low-density non-crystalline InGaZnO<sub>4</sub> (mass density 5.24 g/cm³), Zn atom (bonded to 4 O; 3.42 Å from the defect) at interstitial H (charge -1; as H on metal; nearest metals Zn at 1.6 Å, In at 2.0 Å, Ga at 2.9 Å, Ga at 3.1 Å and In at 3.3 Å); r²SCAN (remark: not checked against measurements; a learned potential made the glass; usually not the lowest form at this charge; without the cell's charged background, about 0.2 eV higher per unit of positive charge; with the core hole its sign may differ); Zn 1s binding energy shift in the initial-state approximation, relative to the Zn mean in the pristine film: -0.77 eV; Zn 1s binding energy shift in the initial-state approximation, relative to the same atom without the defect: -0.61 eV
amorphous indium-zinc oxide (1:3 In:Zn), Zn atom (bonded to 4 O; 2.85 Å from the defect) at interstitial H (charge -1; as H on metal; nearest metals Zn at 1.6 Å, Zn at 1.9 Å, In at 2.7 Å, Zn at 2.9 Å and Zn at 2.9 Å); r²SCAN (remark: not checked against measurements; a learned potential made the glass; usually not the lowest form at this charge; includes a lasting rearrangement of the glass; without the cell's charged background, about 0.2 eV higher per unit of positive charge; with the core hole its sign may differ); Zn 1s binding energy shift in the initial-state approximation, relative to the Zn mean in the pristine film: 0.29 eV; Zn 1s binding energy shift in the initial-state approximation, relative to the same atom without the defect: 0.06 eV
amorphous 5:1:6 indium-gallium-zinc oxide, Zn atom (bonded to 4 O; 3.80 Å from the defect) at interstitial H (charge -1; as H on metal; nearest metals Zn at 1.7 Å, Zn at 1.8 Å, In at 2.6 Å, In at 2.9 Å and Ga at 3.0 Å); r²SCAN (remark: not checked against measurements; a learned potential made the glass; usually not the lowest form at this charge; without the cell's charged background, about 0.2 eV higher per unit of positive charge; with the core hole its sign may differ); Zn 1s binding energy shift in the initial-state approximation, relative to the Zn mean in the pristine film: 0.05 eV; Zn 1s binding energy shift in the initial-state approximation, relative to the same atom without the defect: 0.14 eV
amorphous gallium-zinc oxide (1:5 Ga:Zn), Zn atom (bonded to 4 O; 3.99 Å from the defect) at an O vacancy holding two H (charge 0; as two H on metals; the missing O was bonded to 2 Ga and 1 Zn; nearest metals Ga at 1.7 Å, Zn at 1.9 Å, Ga at 2.9 Å, Zn at 3.4 Å and Zn at 3.6 Å); r²SCAN (remark: not checked against measurements; a learned potential made the glass; includes a lasting rearrangement of the glass; with the core hole its sign may differ); Zn 1s binding energy shift in the initial-state approximation, relative to the Zn mean in the pristine film: -0.55 eV; Zn 1s binding energy shift in the initial-state approximation, relative to the same atom without the defect: -0.31 eV
amorphous 2:2:1 indium-gallium-zinc oxide, Zn atom (bonded to 4 O; 3.65 Å from the defect) at interstitial H (charge +1; as a hydroxyl; nearest metals In at 2.3 Å, In at 2.6 Å, In at 2.7 Å, In at 2.7 Å and Ga at 3.0 Å); r²SCAN (remark: not checked against measurements; a learned potential made the glass; includes a lasting rearrangement of the glass; without the cell's charged background, about 0.2 eV higher per unit of positive charge; with the core hole its sign may differ); Zn 1s binding energy shift in the initial-state approximation, relative to the Zn mean in the pristine film: 0.35 eV; Zn 1s binding energy shift in the initial-state approximation, relative to the same atom without the defect: -0.03 eV
amorphous In-Ga-Zn oxide (In:Ga:Zn = 1:1:2), Zn atom (bonded to 4 O; 3.86 Å from the defect) at an O vacancy holding two H (charge 0; as two H on metals; the missing O was bonded to 2 In and 2 Zn; nearest metals Zn at 2.1 Å, Zn at 2.2 Å, In at 2.2 Å, In at 2.5 Å and Zn at 3.5 Å); r²SCAN (remark: not checked against measurements; a learned potential made the glass; with the core hole its sign may differ); Zn 1s binding energy shift in the initial-state approximation, relative to the Zn mean in the pristine film: -0.44 eV; Zn 1s binding energy shift in the initial-state approximation, relative to the same atom without the defect: -0.32 eV
amorphous 3:1:2 indium-gallium-zinc oxide, Zn atom (bonded to 5 O; 3.56 Å from the defect) at an O vacancy holding one H (charge +1; as H on metal; the missing O was bonded to 3 In; nearest metals In at 2.0 Å, In at 2.0 Å, In at 2.2 Å, Ga at 3.5 Å and Zn at 3.7 Å); r²SCAN (remark: not checked against measurements; a learned potential made the glass; without the cell's charged background, about 0.2 eV higher per unit of positive charge; with the core hole its sign may differ); Zn 1s binding energy shift in the initial-state approximation, relative to the Zn mean in the pristine film: -0.36 eV; Zn 1s binding energy shift in the initial-state approximation, relative to the same atom without the defect: 0.07 eV